First-principles data

Calculations on the Cu1 P1 Zr4 (310) surface [P4/mcc, tetragonal] with r2SCAN meta-GGA yield a work function φ of 3.62 eV. Calculations on In3 N4 Sc1 [Cm, monoclinic] with r²SCAN+rVV10 yield a ΔEf of -0.59 eV/atom. Calculations on Cs1 S3 Sc1 Zn1 [Cmcm, orthorhombic] with HSE06 hybrid DFT yield a theoretical bandgap of 3.18 eV. With r²SCAN, for its lowest face, we obtain for Cd1 Te2 Zn1 [P-4m2, tetragonal] a surface energy of 0.28 J/m^2 and a surface IP of 5.46 eV. With HSE06 hybrid DFT, we obtain for Ag2 B1 Ga1 S4 [I-4, tetragonal] a volume per atom of 18.9 Å^3/atom. With r2SCAN meta-GGA, we obtain for Ag3 S4 Sb1 [Pmn2₁, orthorhombic] a magnetic moment per atom of 0.00 Bohr magnetons per atom. With r2SCAN meta-GGA, we obtain for Ba24CrZr5O36 [P-1] an elastic shear modulus of 39 GPa and a Young's modulus (Y) of 102 GPa. Calculations on the O6 Ti1 Zr2 (110) surface [P4₂/mnm, tetragonal] with r2SCAN meta-GGA yield an ionisation energy of 7.60 eV. With r2SCAN meta-GGA, we obtain for the Ag6 Li3 Mg1 (113) surface [P2₁/m, monoclinic] a surface formation energy of 0.79 J/m^2. Calculations on F48 Mo7 Se1 [Im-3m, cubic] with HSE06+D3 yield a theoretical bandgap of 6.26 eV. Calculations on B2 Co5 P1 [I4/mcm, tetragonal] with r²SCAN+rVV10 yield a ΔEf of -0.27 eV/atom. Calculations on a neutral vacancy on the Si sublattice (VSi) in Ge1 Si3 [P-4m2, tetragonal] (Si-rich) with r2SCAN meta-GGA yield an E_f of 3.66 eV. With HSE06 hybrid DFT, we obtain for Cu1 F4 Sr1 [I4/mcm, tetragonal] a ΔEf of -2.99 eV/atom. Calculations on Ge1 Se4 Zn2 [I-42m, tetragonal] with r²SCAN+rVV10 yield a density ρ of 5.14 g cm⁻³, a decomposition energy ΔEd (compound minus competing phases) of 5 meV atom⁻¹ and a cohesive energy per atom of 3.20 eV/atom. Calculations on the Hg1 O4 Sm2 (001) surface [C2/m, monoclinic] with r2SCAN meta-GGA yield a surface formation energy of 0.62 J/m^2. With r²SCAN+rVV10, we obtain for Al2 Cu1 V1 [P4/mmm, tetragonal] a volume per atom of 13.5 Å^3/atom.